Calculated properties

Calculations on wurtzite AlN co-doped with In (4.17% of cation sites) and Y (4.17% of cation sites) (cell and ions relaxed to zero stress, single Al$_{44}$In$_2$Y$_2$N$_{48}$ SQS cell) with HSE06 yield an open-circuit LA velocity along c, v$_L$^D of 10.19 km/s. With r2SCAN+rVV10, we obtain for wurtzite GaN with Be on 25% of the cation sites and Hf on 25% of the cation sites (stress-free, one quasi-random Ga24Be12Hf12N48 cell) (remark: not checked against measurements) an open-circuit LA velocity along c, v$_L$^D of 6.25 km/s. With r²SCAN, we obtain for Al$_{0.83}$Sc$_{0.17}$N (wurtzite), Y content 16.7% of cation sites (cell and ions relaxed to zero stress, single Al$_{32}$Sc$_8$Y$_8$N$_{48}$ SQS cell) an open-circuit LA velocity along c, v$_L$^D of 8.44 km/s. With r²SCAN, we obtain for AlN (wurtzite), Sc content 41.7% of cation sites ((0001) film, +2% biaxial strain, one Al$_{28}$Sc$_{20}$N$_{48}$ SQS) (remark: not checked against measurements) an open-circuit LA velocity along c, v$_L$^D of 8.09 km/s. Calculations on GaN (wurtzite), La content 8.33% of cation sites ((0001) film, -3% biaxial strain, one Ga$_{44}$La$_4$N$_{48}$ SQS) with r2SCAN+rVV10 (remark: not checked against measurements) yield an open-circuit LA velocity along c, v$_L$^D of 7.71 km/s. Calculations on wurtzite Al0.67Sc0.33N with Ti on 18.8% of the cation sites and compensating vacancies on 6.25% of the cation sites (stress-free, one quasi-random Al20Sc16Ti9N48 cell) with r²SCAN yield an open-circuit LA velocity along c, v$_L$^D of 7.75 km/s. With GGA-PBEsol, we obtain for Ge-substituted wurtzite AlN (cation-site fraction 18.8%) with compensating cation vacancies (cation-site fraction 6.25%) (cell and ions relaxed to zero stress, single Al$_{36}$Ge$_9$N$_{48}$ SQS cell) an open-circuit LA velocity along c, v$_L$^D of 9.45 km/s. With LDA, we obtain for wurtzite Al$_{0.67}$Sc$_{0.33}$N with 4.17% Ti on the cation sublattice and 4.17% C on the anion sublattice (cell and ions relaxed to zero stress, single Al$_{30}$Sc$_{16}$Ti$_2$C$_2$N$_{46}$ SQS cell) an open-circuit LA velocity along c, v$_L$^D of 8.37 km/s. With LDA, we obtain for AlN (wurtzite), Y content 8.33% of cation sites ((0001) film, +2% biaxial strain, one Al$_{44}$Y$_4$N$_{48}$ SQS) (remark: not checked against measurements) an open-circuit LA velocity along c, v$_L$^D of 9.57 km/s. Calculations on Al$_{0.67}$Sc$_{0.33}$N (wurtzite), La content 8.33% of cation sites (cell and ions relaxed to zero stress, single Al$_{28}$Sc$_{16}$La$_4$N$_{48}$ SQS cell) with HSE06 yield an open-circuit LA velocity along c, v$_L$^D of 8.17 km/s. With r2SCAN+rVV10, we obtain for Al$_{0.75}$Sc$_{0.25}$N (wurtzite), Y content 16.7% of cation sites ((0001) film, -1% biaxial strain, one Al$_{28}$Sc$_{12}$Y$_8$N$_{48}$ SQS) (remark: not checked against measurements) an open-circuit LA velocity along c, v$_L$^D of 8.15 km/s. With r2SCAN+rVV10, we obtain for AlN (wurtzite), La content 8.33% of cation sites ((0001) film, +1% biaxial strain, one Al$_{44}$La$_4$N$_{48}$ SQS) (remark: not checked against measurements) an open-circuit LA velocity along c, v$_L$^D of 9.63 km/s. Calculations on GaN (wurtzite), In content 33.3% of cation sites ((0001) film, +2% biaxial strain, one Ga$_{32}$In$_{16}$N$_{48}$ SQS) with GGA-PBEsol (remark: not checked against measurements) yield an open-circuit LA velocity along c, v$_L$^D of 6.76 km/s. With r2SCAN+rVV10, we obtain for Al$_{0.67}$Sc$_{0.33}$N (wurtzite), Ga content 16.7% of cation sites ((0001) film, +1% biaxial strain, one Al$_{24}$Sc$_{16}$Ga$_8$N$_{48}$ SQS) (remark: not checked against measurements) an open-circuit LA velocity along c, v$_L$^D of 8.14 km/s. Calculations on wurtzite Al0.67Sc0.33N with Hf on 4.17% of the cation sites and C on 4.17% of the anion sites (stress-free, one quasi-random Al30Sc16Hf2C2N46 cell) with GGA-PBEsol yield an open-circuit LA velocity along c, v$_L$^D of 7.87 km/s. Calculations on wurtzite AlN co-doped with Ca (16.7% of cation sites) and Hf (16.7% of cation sites) ((0001) film, -2% biaxial strain, one Al$_{32}$Ca$_8$Hf$_8$N$_{48}$ SQS) with r²SCAN (remark: not checked against measurements) yield an open-circuit LA velocity along c, v$_L$^D of 7.65 km/s.